Computed values

Compound & Space group & Functional & Volume [Å³/atom] \\
\hline
orthorhombic CuZn$_2$Te$_3$ & Cmc2$_1$ & PBE & 28 \\